Computed values

r²SCAN+rVV10 run on La3SiBr3 (I4132, cubic) finished: average net Bader charge per La atom = 1.50 e, average net Bader charge per Si atom = -2.07 e, average net Bader charge per Br atom = -0.80 e
r2SCAN run on MgGaAlO4 (P4122) finished: average net Bader charge per Mg atom = 1.75 e, average net Bader charge per Ga atom = 1.94 e, average net Bader charge per Al atom = 2.59 e, average net Bader charge per O atom = -1.57 e